Q: What does DFT-PBEsol give for Au1 Ba1 Cu1 P4 (space group Fdd2, orthorhombic)?
A: The mixing enthalpy with respect to Fddd BaAu2P4 and Fddd BaCu2P4 is -1.437 meV/atom.

Q: What does r²SCAN-L give for Au1 Ba2 Cu3 P8 (space group C2, monoclinic) (remark: doubtful: it includes the strain energy of another functional's geometry)?
A: The mixing enthalpy with respect to Fddd BaAu2P4 and Fddd BaCu2P4 is 1.062 meV/atom.